DFT results

CaAu3Zn3 [P63/m], (0001) surface, 10.5 Å film; PBEsol; work function: 3.41 eV
VCr5(010) surface [Cmmm, no. 65], slab thickness = 12.0 Å; LDA; work function: 4.45 eV
Co4PdAl5 [P4/mmm], (110) surface, 7.9 Å film; HSE06; work function: 4.73 eV
ScCoBN [P4/nmm], (100) surface, 4.9 Å film; LDA; work function: 4.30 eV